GGA-PBEsol gives CsRb3Li4Si2O8 (space group P1) a mixing enthalpy with respect to P1̄ Rb₂Li₂SiO₄ and P1̄ Cs₂Li₂SiO₄ of -1.265 meV per atom.